We ran hybrid DFT (HSE06) on Mg<sub>3</sub>CuAl<sub>3</sub>Ge<sub>2</sub> [P-62m, hexagonal] (remark: doubtful: it includes the strain energy of another functional's geometry) and found that its formation energy is -0.18 eV per atom.